Computed values

[r2SCAN+U] rhombohedral BaNiSb2O6 in R3, no. 146: heat of formation = -1.84 eV per atom